Task: estimate the r2SCAN ΔSCF on r2SCAN+rVV10 geometries result for a surface Rh atom (bonded to 9 Rh, and to 2 C of the adsorbate; 0.2 Å above the adsorbate-free surface's top heavy atom; one of 2 alike) beside intact adsorbed Ru(EtCp)2 on clean Rh(111) (at a coverage of 1.01/nm²) (remark: its lab check passed, but had no case like this; partly dissociated, with a bond stretched by over 18%).
Answer: BE(Rh 3d5/2) relative to the Fermi edge with single-line experimental calibration 307.19 eV, Rh 3d5/2 binding energy shift relative to the substrate peak -0.03 eV, Rh 3d5/2 initial-state shift vs. the substrate line -0.29 eV and Rh 3d5/2 XPS shift due to final-state effects, measured from the substrate's own peak 0.26 eV

Q: What does r2SCAN+rVV10 on rescaled r2SCAN geometries give for F trapped at a vacancy of Ru in RuO2 in P42/mnm (F next to 2 Ru and 2 O, host O displaced off the lattice sites, including the vacancy's formation, F taken from F2 gas, removed Ru referred to the pure element) (remark: not checked against measurements; run without spin, though r2SCAN would give the crystal moments)?
A: The solution energy E_sol excluding zero-point energy is 3.42 eV and the zero-point-corrected dissolution energy (zero-point term from r²SCAN) is 3.45 eV.

Task: estimate the ωB97M-V//r2SCAN+rVV10 result for the reaction In(OCH3)* + CH3OH(g) → In(OCH3)2* + H* (on O) at a top In atom (originally bonded to 5 O) on bare bixbyite In2O3(111) (1.78 nm² cell) (remark: not checked against measurements; a state may be metastable).
Answer: ligand-uptake reaction energy -0.95 eV

Task: estimate the HSE06-D3(BJ)//r2SCAN+rVV10 with a ωB97M-V cluster correction result for the etch step H(g) → H (on the site's neighbour Si), with the surface's Si-Si parted (the first reaction of H• near the Ge-Si back bond of (*Ge)(*Si)(*SiF)GeF) on Si0.5Ge0.5(100)-(2×1), with one F on each dimer atom (near the site: one Si that starts bonded to Si at 2.34, Si at 2.37, Si at 2.37 and Ge at 2.40 Å, 1.22 nm² cell) (remark: not checked against measurements; one random arrangement of the alloy).
Answer: relative energy of the product (separated reactants = 0) -0.99 eV

Q: What does LC-ωPBE-D3(BJ)/SMD//B3LYP-D4 give for the aqueous cleavage of the Si-Si bond of SiH(NH2)2-SiH3 (a cluster model of silicon-rich nitride) by water (associative reaction in pure water with 3 more waters included explicitly) (remark: this method missed its lab check)?
A: The Gibbs free energy barrier at 25 °C (largest rise from the reactants or any preceding minimum) is 68.6 kJ/mol and the per-bond log10 TST rate (rate in s⁻¹) in water alone at T = 25 °C is 0.8.

Q: What does PW6B95-D3(BJ)//ωB97X-D3(BJ) give for the product adduct Nb(N(CH3)2)4(CH3O)···HN(CH3)2 of the gas-phase protolysis of Nb(N(CH3)2)5 by CH3OH (calculated as a singlet) (remark: not checked against measurements)?
A: The enthalpy at 298 K with respect to the infinitely separated reactants is -99.7 kJ/mol.

Q: What does r2SCAN+rVV10 give for CoCp2 adsorbed on bare β-Si3N4(0001) (associative (non-dissociative) adsorption at 0.67 nm⁻²) (remark: partly dissociated, with a bond stretched by over 18%; the surface is metastable, as it has a lower form)?
A: The largest change in C–H bond distance upon adsorption is 0.020 Å.

Task: estimate the GGA-PBEsol result for B on a lattice site next to N on a lattice site in Ge-I (at the experimental lattice parameters, charge state 0, C_3v symmetry).
Answer: mean N–Ge distance over 3 neighbors of the defect N atom in a 64-site cell with one k-point 1.954 Å and mean B–Ge distance over 3 neighbors of the defect B atom in a 64-site cell with one k-point 2.060 Å

Q: What does TASK give for O-vacancy defect near the interface of an amorphous ZrO2 film on amorphous Al2O3 (a-Al2O3 side, 1.9 Å from interface 1, site with 3 Al nearest neighbors) (remark: one site in one model; shallow levels aren't counted; includes a wider rearrangement of the stack; a lower structure may be missing)?
A: The stable charge state q at E_F = E_V (amorphous ZrO2) is 2 e and the stable defect charge for the Fermi level at the bottom of the conduction band of amorphous ZrO2 is 0.00 e.

Q: What does r2SCAN+rVV10 give for a ferroelectric o-phase (Pca21) ZrO2 (001) layer between two grounded W (110) contacts (8 cation planes thick, bcc W strained to fit the film, abrupt single-domain model, polarization counted from cubic fluorite, with 1/2 O added and 1/2 H added for each outermost cation at its top interface, at the top electrode) (remark: this method missed its lab check; includes any change in the interface's bonding)?
A: The change in electron Schottky barrier height on polarization reversal (P away from minus toward the electrode) is 0.12 eV and the eff. screening length is 0.009 Å.

Task: estimate the r²SCAN result for the 108 O atoms in amorphous oxide of In and Ga in the atomic ratio 1:1 (quenched structure 7, no defects) (remark: not checked against measurements; a learned potential made the glass).
Answer: std dev of initial-state ΔBE(O 1s) over atomic sites 0.37 eV, most negative initial-state O 1s XPS chemical shift from the mean binding energy -0.90 eV and most positive initial-state O 1s chemical shift from the average binding energy of these oxygen atoms 1.08 eV

Task: estimate the HSE06 on r2SCAN geometries result for an O atom (bonded to 1 Ga and 3 Zn; 3.75 Å from the defect) at an O vacancy (charge +2; the missing O was bonded to 2 Ga and 1 Zn; nearest metals Ga at 2.0 Å, Ga at 2.4 Å, Zn at 2.9 Å, Ga at 3.0 Å and Zn at 3.7 Å) in amorphous oxide of Ga and Zn in the atomic ratio 2:1 (remark: such values missed their lab check; a learned potential made the glass; includes a lasting rearrangement of the glass).
Answer: ¹⁷O quadrupole coupling constant (C_Q) 2.86 MHz

Q: What does HSEsol give for substitutional Sc on the Hf site next to the H interstitial in monoclinic HfO2 in P2_1/c, No. 14 (lowest-energy configuration for each charge state) (remark: the pair may not be bound; not checked against measurements)?
A: The algebraically smallest eigenvalue of P_ij, the elastic dipole tensor, in the -2 charge state with E_F at the valence-band edge (positive if the crystal expands) is -1.1 eV, the elastic dipole tensor, middle principal component, q = -2, E_F at VBM, positive if the defect expands the lattice is 4.5 eV and the highest elastic dipole principal value for the defect with charge -2, Fermi level at the top of the valence band (expansion positive) is 15.8 eV.

Q: What does RPBE give for a normal In-O bond in the near-interface region of Al2O3 on cation-terminated In0.5Ga0.5As(001) (0.5 Å into the amorphous Al2O3 from interface 1, the upper cation-terminated (001) face of In0.5Ga0.5As against Al2O3, total charge 0, reaction: In-O + H2O → In-OH + H-O) (remark: one path at one site in one model; not checked against measurements)?
A: The E_a,fwd is 0.46 eV.

Task: estimate the CCSD(T)//ωB97X-D3(BJ) result for the gas-phase dissociative electron attachment e⁻ + Pd(allyl)2 → Pd(allyl)⁻ (rearranged) + allyl (remark: not checked against measurements).
Answer: E_th (thermochemical, 0 K) 2.17 eV

Task: estimate the r²SCAN result for Zr-substituted GaAs (F-43m, 1.56% Zr occupancy on the Ga site, 3.4×10²⁰ cm⁻³) (neutral dopants on a regular lattice, r2SCAN cell of the dopant-free crystal, SOC off) (remark: not checked against measurements; one dopant per cell can't show mixed charge states; dopant states pin the Fermi level, so the carrier count is an estimate).
Answer: ratio of free-electron concentration to dopant concentration 0.02